[r2SCAN ΔSCF on r2SCAN+rVV10 geometries] clean Si(100)-p(2×2) surface with asymmetric dimers, N atom (bonded to 2 C and Hf) of intact adsorbed HfCp(NMe2)3, coverage 0.85 per nm² (remark: not checked against measurements; partly dissociated, with a bond stretched by over 18%): core-level N 1s binding-energy shift (relative to N bonded to 2 C and Hf in gaseous HfCp(NMe2)3) = 0.34 eV, initial-state part of the N 1s shift (relative to N bonded to 2 C and Hf in gaseous HfCp(NMe2)3) = 1.99 eV, final-state (screening) part of the N 1s shift (relative to N bonded to 2 C and Hf in gaseous HfCp(NMe2)3) = -1.65 eV
[HSE06 ΔSCF on r2SCAN+rVV10 geometries] (101)-oriented α-cristobalite SiO2 with a single-silanol surface concentration of 4.9 × 10¹⁴ cm⁻², N atom (in C7H13N2Zr; bonded to 2 C and Zr) of the adsorbed product of the step O-Zr(C5H5)(NMe2)2* + NH3 → O-Zr(C5H5)(NH2)(NMe2)* + HNMe2 (earlier: ZrCp(NMe2)3 binds at O-H and loses NMe2 as HNMe2), coverage 0.61 per nm² (remark: not checked against measurements; the product may have lower forms): core-level N 1s binding-energy shift (relative to N bonded to 2 C and Zr in gaseous ZrCp(NMe2)3) = 0.54 eV
[HSE06 ΔSCF on r2SCAN geometries] wurtzite GaN, (v_Ga–Ge_Ga) defect complex, charge -2, atom: N with 1 Ge at 1.79 Å and 2 Ga at 1.88 Å, 1.8 Å from the defect (remark: such values missed their lab check): core-level N 1s binding-energy shift (relative to the perfect crystal) = -1.45 eV
[r2SCAN ΔSCF on r2SCAN+rVV10 geometries] β-Si3N4(0001) with 6.0 NH2 and 6.0 NH per nm², N atom (in BCl2H5HfN3; bonded to 2 H and Hf) of the adsorbed product of the step Hf-N-H* + BCl3 → Hf-N-BCl2* + HCl (earlier: HfCl4 binds at N-H and loses Cl as HCl, then NH3 replaces the grafted group's Cl with NH2, releasing HCl (three times)), coverage 0.67 per nm² (remark: not checked against measurements; the product may have lower forms): core-level N 1s binding-energy shift (relative to N bonded to 3 H in gaseous NH3) = -4.70 eV, initial-state part of the N 1s shift (relative to N bonded to 3 H in gaseous NH3) = -2.06 eV, final-state (screening) part of the N 1s shift (relative to N bonded to 3 H in gaseous NH3) = -2.64 eV